Computed values

1. Co₂V₂Zn(101) surface in P4/mbm, no. 127, 9.9 Å film: DFT-HSE06 (remark: doubtful: it includes the strain energy of another functional's geometry) surface energy 2.71 J/m2
2. ordered MoSe₁.₅Te₀.₅ in Pm, no. 6, two-dimensional (2D) nanosheet, 3 layers: rMS-RPBEl density of states within about 0.2 eV of the Fermi level 0.179 states/eV per atom
3. Hg2Zn3Se3Te2 in Cm, (010) surface, 6.3 Å film: PET-OMAD-S (machine-learned potential) surface energy 0.27 J/m2
4. Mo₂ReSSe₅ in Cm, no. 8, two-dimensional (2D) nanosheet, 1 layer: BEEF-vdW (remark: doubtful: it includes the strain energy of another functional's geometry) energy of formation -0.43 eV/atom
5. Mg₃MoN₃ in Cmcm, no. 63: v2-sregTM density of states within about 0.4 eV of the Fermi level 0.142 states/eV per atom
6. potassium niobate in P4mm, no. 99, Nb-site Ni, 25% Ni: DD-r2SCANH computed widest gap near the Fermi level 1.103 eV, computed gap between filled and empty levels 0.000 eV
7. YHfIr2 in Immm: DFT-r2SCAN volume 18.6 Å³/atom
8. Cs5CuSb2 in R-3m, (10-10) surface, 9.2 Å film: HSEsol (remark: doubtful: the gap is so narrow that the bands may be crossed or inverted) computed smallest direct gap 0.157 eV
9. Pb₄S₃Se₂Sn in Imm2, no. 44, Pb-site Ag (site 4 of 4), 1 in 12: DFT-HSE06 computed widest gap near the Fermi level 0.585 eV, computed gap between filled and empty levels 0.000 eV
10. ordered BeGe₀.₅Si₀.₅P₂ in I4̄, no. 82, P-site Sb, 1 in 16: OFR2 (remark: doubtful: it includes the strain energy of another functional's geometry) substitution energy 1.36 eV
11. AgAu(001) surface in Pmma, no. 51, 5.0 Å film: DFT-HSE06 computed band gap 0.00 eV
12. ordered W₀.₅Mo₀.₅(111) surface in Fd3̄m, no. 227, 10.9 Å film: r2SCAN+SOC work function 4.17 eV